Computed values

## clean Si(001)-2×1 with rebonded SB steps, reaction NH3(g) → NH2* + H* (dissociative adsorption) at two neighbouring rebonded atoms at a step's foot (bare Si and bare Si), 4.73 nm² cell
transition-state theory on RPBE//r²SCAN+rVV10 results
remark: r2SCAN+rVV10 missed its lab check on barriers; its electronic state is in doubt; other bonds change too; the steps were kept buckled, though a level form with spins is lower in some methods
log10 of the rate constant of crossing the barrier in s⁻¹ (from the adsorbed state, 400 °C): 8.0
log10 of the rate constant of crossing the barrier in s⁻¹ (from the adsorbed state, 600 °C): 9.0
log10 of the rate constant of crossing the barrier in s⁻¹ (from the adsorbed state, 800 °C): 9.6
log10 of the rate constant of crossing the barrier in s⁻¹ (from the adsorbed state, 1000 °C): 10.1

## hydrogen-passivated silicon (110) surface outside the reaction site, reaction I* + H* → HI(g) (recombinative desorption) at two bonded surface atoms (Ge-I and Ge-H), 1.25 nm² cell
transition-state theory on HSE06-D3(BJ)//r²SCAN+rVV10 with a CCSD(T) cluster correction results
remark: r2SCAN+rVV10 missed its lab check on barriers; the products lie above the transition state
log10 of the rate constant of crossing the barrier in s⁻¹ (400 °C): -2.3
log10 of the rate constant of crossing the barrier in s⁻¹ (600 °C): 1.3
log10 of the rate constant of crossing the barrier in s⁻¹ (800 °C): 3.6
log10 of the rate constant of crossing the barrier in s⁻¹ (1000 °C): 5.2

## NH2-covered α-cristobalite SiO2(101) (4.9 groups per 100 Å²), reaction N-H* + Zr(NMe2)4 → N-Zr(NMe2)3* + HNMe2 (first ligand exchange), 1.63 nm² cell
transition-state theory on rev-vdW-DF2//r²SCAN+rVV10 results
remark: r2SCAN+rVV10 missed its lab check on barriers; the products lie above the transition state; the surface is metastable, as it has a lower form
log10 of the rate constant of crossing the barrier in s⁻¹ (from the adsorbed state, 100 °C): 8.4
log10 of the rate constant of crossing the barrier in s⁻¹ (from the adsorbed state, 200 °C): 9.4
log10 of the rate constant of crossing the barrier in s⁻¹ (from the adsorbed state, 300 °C): 10.1
log10 of the rate constant of crossing the barrier in s⁻¹ (from the adsorbed state, 400 °C): 10.5

## (0001) surface of β-Si3N4 terminated by NH2 (6.0 nm⁻²) and NH (6.0 nm⁻²), etch step (*N)2(*NH)Si(OCH3) + HF(g) + H2O(g) → (*N)2(*NH)SiF + CH3OH(g) + H2O(g) (HF replacing OCH3, with H2O as the proton's relay), 1.50 nm² cell
transition-state theory on RPBE//r²SCAN+rVV10 results
remark: r2SCAN+rVV10 missed its lab check on barriers; a lower path may exist
log10 of the rate constant of crossing the barrier in s⁻¹ (from the adsorbed state, 25 °C): -21.9
log10 of the rate constant of crossing the barrier in s⁻¹ (from the adsorbed state, 250 °C): -7.5
log10 of the rate constant of crossing the barrier in s⁻¹ (from the adsorbed state, 600 °C): 0.2

## Ge(111):H (1 H per top Ge), etch step (*Ge)3GeH + HF(g) + NH3(g) → (*Ge)3GeF + H2(g) + NH3(g) (HF replacing H, with NH3 as the proton's relay), 1.25 nm² cell
transition-state theory on HSE06-D3(BJ)//r²SCAN+rVV10 with a ωB97M-V cluster correction results
remark: r2SCAN+rVV10 missed its lab check on barriers
log10 of the rate constant of crossing the barrier in s⁻¹ (from the adsorbed state, 25 °C): -12.6
log10 of the rate constant of crossing the barrier in s⁻¹ (from the adsorbed state, 250 °C): -2.2
log10 of the rate constant of crossing the barrier in s⁻¹ (from the adsorbed state, 600 °C): 3.3

## Si(001)-(2×1) with all other surface sites capped by H, reaction SiH2Cl2(g) → SiH2Cl* + Cl* (dissociative adsorption; SiH2Cl goes to the Si atom and Cl to the Ga atom) at the two atoms of one dimer (bare Si and bare Ga), 2.36 nm² cell
transition-state theory on r²SCAN+rVV10 results
remark: this method missed its lab check on barriers
log10 of the rate constant of crossing the barrier in s⁻¹ (from the adsorbed state, 800 °C): 10.1
log10 of the rate constant of crossing the barrier in s⁻¹ (from the adsorbed state, 1000 °C): 10.5